Simulation summary

We ran PBEsol on Si: the Si(001) surface with 1 O, 1 Si and 1 H added, structure c0f385 and found that its E − E_initial is -0.45 eV.